DFT results

At the a hydrogen-like model (on r²SCAN's band mass) level, an interstitial H atom (H_{i}) in CdCu2SSe3Sn (space group Cm, No. 8) (remark: a hydrogen-like estimate) shows a donor energy level below the bottom of the conduction band of 0.01 eV and a deepest defect transition level, from the nearer of the VBM and CBM of 0.01 eV.
According to r2SCAN, a neutral vacant O site (Va_{O}) in Ba2Bi2O5 (space group P2_1/c, No. 14) has a net magnetic moment of the vacancy supercell relative to the pristine supercell of 0.00 μB.
At the r²SCAN+rVV10 level, the (010) CdGaSbTe surface (space group Pmn2_1, No. 31) shows a VBM depth below vacuum of 4.79 eV.
According to r2SCAN, Al3CoLaSi (space group Pmma, No. 51) has a formation enthalpy of -0.44 eV/atom.